First-principles data

Crystal & Space group & Method & Lowest optical phonon frequency at Γ (imaginary shown as negative) [cm^-1] \\
\hline
ZnPb$_4$S$_4$Se & R3m, #160 & PET-OMAD-S (machine-learned potential) & 29.16 \\
MgSn$_3$ & Pm$\bar{3}$m, #221 & r2SCAN meta-GGA & 13.25 \\